Calculated properties

Compound; Case; Method; Remark; Quadrupole coupling C_Q of ¹⁷O [MHz]
amorphous Ga-Zn oxide (Ga:Zn = 2:1); O atom (bonded to 3 Ga at 1.83 to 1.98 Å), defect-free, quenched sample 5; LAK on r²SCAN geometries; "such values missed their lab check; a learned potential made the glass"; 4.24
amorphous In-Ga-Zn oxide (In:Ga:Zn = 1:2:1); O atom (bonded to 2 In and 1 Ga at 1.80 to 2.11 Å), defect-free, quenched sample 7; LAK on r²SCAN geometries; "such values missed their lab check; a learned potential made the glass"; 4.81